Simulation summary

Task: estimate the DFT (r2SCAN) result for an O atom (bonded to 2 In and 1 Zn; 2.71 Å from the defect) at an O vacancy holding one H (charge +1; as H on metal; the missing O was bonded to 1 Ga and 3 Zn; nearest metals Ga at 1.8 Å, Zn at 2.1 Å, Zn at 2.3 Å, Zn at 2.8 Å and Zn at 2.9 Å) in melt-quenched amorphous InGaZnO4 (quench rate 270 K/ps) (remark: not checked against measurements; a learned potential made the glass; without the cell's charged background, about 0.2 eV higher per unit of positive charge; with the core hole its sign may differ).
Answer: initial-state O 1s binding-energy shift (relative to its element's mean in the defect-free film) -0.36 eV and initial-state O 1s binding-energy shift (relative to the same atom without the defect) 0.04 eV

Q: What does DFT (r2SCAN) give for an O atom (bonded to 3 In; 3.62 Å from the defect) at interstitial H (charge -1; as H on metal; nearest metals In at 1.7 Å, In at 2.4 Å, In at 3.1 Å, Zn at 3.3 Å and Zn at 3.6 Å) in amorphous In-Ga-Zn oxide (In:Ga:Zn = 4:2:3) (remark: not checked against measurements; a learned potential made the glass; usually not the lowest form at this charge; without the cell's charged background, about 0.2 eV higher per unit of positive charge; with the core hole its sign may differ)?
A: The initial-state O 1s binding-energy shift (relative to its element's mean in the defect-free film) is 0.40 eV and the initial-state O 1s binding-energy shift (relative to the same atom without the defect) is 0.04 eV.

Task: estimate the DFT (r2SCAN) result for an O atom (bonded to 2 In and 1 Ga; 3.38 Å from the defect) at interstitial H (charge -1; as a hydroxyl; nearest metals Ga at 2.4 Å, In at 2.7 Å, In at 2.8 Å, Ga at 3.1 Å and Zn at 3.4 Å) in amorphous multicomponent oxide with In, Ga and Zn cations in a mole ratio of 1:3:2 (remark: not checked against measurements; a learned potential made the glass; metals trap two of the electrons, and in HSE06 such forms are almost never as stable as charge +1; without the cell's charged background, about 0.2 eV higher per unit of positive charge; with the core hole its sign may differ).
Answer: initial-state O 1s binding-energy shift (relative to its element's mean in the defect-free film) -0.43 eV and initial-state O 1s binding-energy shift (relative to the same atom without the defect) 0.14 eV

Task: estimate the DFT (r2SCAN) result for an O atom (bonded to 3 Ga; 3.24 Å from the defect) at an O vacancy holding one H (charge -1; as H on metal; the missing O was bonded to 3 Ga; nearest metals Ga at 1.5 Å, Ga at 1.7 Å, Ga at 2.1 Å, Ga at 3.2 Å and Ga at 3.4 Å) in amorphous Ga-Zn-O with Ga:Zn = 5:1 (remark: not checked against measurements; a learned potential made the glass; metals trap two of the electrons, and in HSE06 such forms are almost never as stable as charge +1; without the cell's charged background, about 0.2 eV higher per unit of positive charge; with the core hole its sign may differ).
Answer: initial-state O 1s binding-energy shift (relative to its element's mean in the defect-free film) -0.63 eV and initial-state O 1s binding-energy shift (relative to the same atom without the defect) -0.25 eV

Q: What does DFT (r2SCAN) give for an O atom (bonded to 4 In; 2.74 Å from the defect) at interstitial H (charge -1; as H on metal; nearest metals Zn at 1.7 Å, In at 2.0 Å, In at 2.8 Å, In at 3.0 Å and Zn at 3.1 Å) in amorphous multicomponent oxide with In, Ga and Zn cations in a mole ratio of 5:1:6 (remark: not checked against measurements; a learned potential made the glass; usually not the lowest form at this charge; without the cell's charged background, about 0.2 eV higher per unit of positive charge; with the core hole its sign may differ)?
A: The initial-state O 1s binding-energy shift (relative to its element's mean in the defect-free film) is 0.50 eV and the initial-state O 1s binding-energy shift (relative to the same atom without the defect) is -0.16 eV.

Q: What does DFT (r2SCAN) give for an O atom (bonded to 2 In and 1 Ga; 3.42 Å from the defect) (the lower in shift of 2 such) at interstitial H (charge +1; as a hydroxyl; nearest metals In at 2.5 Å, In at 2.7 Å, In at 2.7 Å, Ga at 2.8 Å and Ga at 2.9 Å) in amorphous In-Ga-O with In:Ga = 3:1 (remark: not checked against measurements; a learned potential made the glass; includes a lasting rearrangement of the glass; without the cell's charged background, about 0.2 eV higher per unit of positive charge; with the core hole its sign may differ)?
A: The initial-state O 1s binding-energy shift (relative to its element's mean in the defect-free film) is -0.01 eV and the initial-state O 1s binding-energy shift (relative to the same atom without the defect) is 0.19 eV.